First-principles data

GaCrSnO6 in P42nm by r2SCAN+U => average Bader volume of Ga 7.0 Å³, average Bader volume of Cr 6.4 Å³, average Bader volume of Sn 9.7 Å³, average Bader volume of O 11.8 Å³
Ba₃ZrSn₂O₉ in P3̄m1, No. 164 by r2SCAN => electron eff. mass (ab plane) 0.32 m0, electron effective mass along c 0.48 m0
B20 RuGe by r2SCAN shifted to the HSE06 gap => zero-frequency electronic refractive index 5.66, ε∞ 32.0, index of refraction n for 589 nm light 5.26, direct absorption onset at α = 1 μm⁻¹ 0.70 eV, calculated onset energy in excess of the band gap Eg 0.09 eV, direct absorption onset at α = 10 μm⁻¹ 0.70 eV
BaCu4S3 in Pnma by r2SCAN => E_f -0.79 eV/atom
NaScF4 in P31 by r2SCAN => ΔE_hull 6 meV/atom, atomisation energy per atom 5.30 eV/atom, crystal density 3.21 g/cc
CuFe2H2As2O10 in P-1 by r2SCAN+U shifted to the HSE06 gap => n(589 nm) at 18° from the a axis 1.89, real part of the refractive index at 589 nm with the electric field 8° off the b axis 1.97, refractive index (589 nm, 42° from c) 2.02
Pd₄Cu₂Au₅ in C2/m, No. 12 by r2SCAN => average Bader volume of Pd 15.6 Å³, average Bader volume of Cu 11.5 Å³, average Bader volume of Au 17.9 Å³
BaGa₂Sn₂ in I4/mmm, No. 139 by r2SCAN => reflectance dip wavelength 660 nm, reflectance at the dip minimum 54 %